Calculated properties

Compound  Symmetry  Functional  Average volume per atom [Å3/atom]
PuI2Cl6  C2/c  r2SCAN+rVV10  34.0
V2Mn3Ge2  R3m  r2SCAN meta-GGA  14.8